First-principles data

compound & symmetry & system & theory & result \\
\hline
Sn₃GeO₅ & P2₁, monoclinic & - & HSE06 hybrid DFT & theoretical bandgap energy 2.32 eV \\
In₂Ti₂O₇ & C2/m, monoclinic & temperature: 300 & Boltzmann equation in the hybrid HSE06 & average κ_L at 300 K (HSE06, BTE) 6.51 W/(m·K); κ_L along the lowest-κ direction at 300 K (HSE06, BTE) 6.41 W/(m·K); lattice thermal conductivity anisotropy ratio κ_max/κ_min at 300 K (BTE, HSE06) 1.05; HSE06-BTE average phonon linewidth normalized by frequency at 300 K 3.07 %; wave-like tunneling fraction of κ_L at 300 K from the Boltzmann transport equation with HSE06 6.16 % \\